Calculated properties

wurtzite gallium nitride, Li_Ga–Si_Ga complex, charge 0, spin 1/2, about Cs symmetry, nucleus: Ga with 4 N at 1.93 to 1.95 Å, 1.94 Å from the atom with the most spin / DD-PBE0 on HSE06 geometries / ⁶⁹Ga nuclear quadrupole coupling eQV_zz/h: 13.7 MHz / integrated spin magnetization in the atom's Voronoi volume: -0.004 electrons